Computed values

crystal	symmetry	system	theory	result
GaScO3	R3c	-0.8% uniaxial strain along [11-20]	PET-OMAD-S (machine-learned potential)	ΔE vs. the undeformed cell 0.424 meV/atom; longitudinal stress in uniaxial tension (+) or compression (−) -1.604 GPa
wurtzite gallium arsenide	P6<sub>3</sub>mc, hexagonal	+1.5% strain along [0001], no Poisson relaxation	PW91	ΔE vs. the undeformed cell 2.028 meV/atom; longitudinal stress in uniaxial tension (+) or compression (−) 1.921 GPa
Ag<sub>5</sub>CuSn<sub>2</sub>	Pm, monoclinic	uniaxially strained by -1% along [010]	PET-OMat-S (machine-learned potential)	ΔE vs. the undeformed cell 0.286 meV/atom; longitudinal stress in uniaxial tension (+) or compression (−) -0.489 GPa
Cs2SbCl6	I41/amd	-4.5% biaxial strain in the (100) plane	PBEsol	ΔE vs. the undeformed cell 10.54 meV/atom; mean in-plane stress (negative in compression) -1.321 GPa
TaMoN	P4/nmm, tetragonal	uniaxially strained by +1.6% along [100]	PET-MAD-S 1.6 (machine-learned potential)	ΔE vs. the undeformed cell 3.105 meV/atom; longitudinal stress in uniaxial tension (+) or compression (−) 5.047 GPa
InGaAlP<sub>3</sub>	Imm2, orthorhombic	(001) in-plane biaxial strain of +2%, no out-of-plane cell relaxation	PBE+D3(BJ)	ΔE vs. the undeformed cell 9.257 meV/atom; mean in-plane stress (negative in compression) 3.225 GPa
GeSi2O6	C222	-0.8% biaxial strain in the (010) plane	PET-OMAD-S (machine-learned potential)	ΔE vs. the undeformed cell 1.074 meV/atom; mean in-plane stress (negative in compression) -1.426 GPa
Pb2SnSe2Te	I4mm	-0.75% uniaxial strain along [100]	PBEsol	ΔE vs. the undeformed cell 0.283 meV/atom; longitudinal stress in uniaxial tension (+) or compression (−) -0.397 GPa